Simulation summary

| compound | case | method | remark | result |
|---|---|---|---|---|
| AlCpCl adsorbed on Al-terminated RuAl(100) | - | RPBE//rev-vdW-DF2 | the same calculation in rev-vdW-DF2 missed its lab check | formation energy (against Al(s), CH4(g), HCl(g) and H2(g)) 5.15 eV |
| a-InGaZnO4 obtained at a quenching rate of 270 K ps⁻¹ | O atom (bonded to 2 In and 1 Ga at 1.84 to 2.20 Å), quenched sample no. 2, free of defects | LAK on r2SCAN geometries | such values missed their lab check; a learned potential made the glass | quadrupole coupling C_Q of ¹⁷O 4.89 MHz |
| an adlayer of atomic Cl on Ru(0001) | 1.02 nm² cell | rev-vdW-DF2 | a forced packing, past saturation | work function (12.8 per nm²) 5.70 eV; mean Bader charge per adsorbate (12.8 per nm²) -0.32 e |
| CH3CC on Cu(111) | - | rev-vdW-DF2 | - | shortest bond from adsorbate C to surface Cu 1.99 Å; longest C-C bond length within the adsorbate 1.45 Å; C-H bond length within the adsorbate 1.10 Å |